{"formula": "amorphous In-Ga-Zn oxide (In:Ga:Zn = 1:4:1)", "case": "O atom (bonded to 1 In and 2 Ga; 3.16 Å from the defect) at an O vacancy (charge 0; the missing O was bonded to 1 Ga and 2 Zn; nearest metals Zn at 1.5 Å, Ga at 1.7 Å, Zn at 1.9 Å, Ga at 3.2 Å and In at 3.6 Å)", "xc": "DFT-r2SCAN", "remark": "not checked against measurements; a learned potential made the glass; includes a lasting rearrangement of the glass; with the core hole its sign may differ", "initial-state O 1s core-level binding energy shift relative to the O average in the defect-free film [eV]": -0.19, "O 1s BE shift (initial state only, same atom, defective minus pristine) [eV]": 0.01}
{"formula": "a-Ga-Zn-O (cation ratio Ga:Zn = 2:1)", "case": "O atom (bonded to 2 Ga and 1 Zn; 3.98 Å from the defect) at an O vacancy holding two H (charge 0; as two H on metals; the missing O was bonded to 2 Ga and 1 Zn; nearest metals Ga at 1.7 Å, Zn at 1.8 Å, Ga at 2.1 Å, Ga at 3.0 Å and Ga at 3.3 Å)", "xc": "DFT-r2SCAN", "remark": "not checked against measurements; a learned potential made the glass; with the core hole its sign may differ", "initial-state O 1s core-level binding energy shift relative to the O average in the defect-free film [eV]": -0.37, "O 1s BE shift (initial state only, same atom, defective minus pristine) [eV]": -0.03}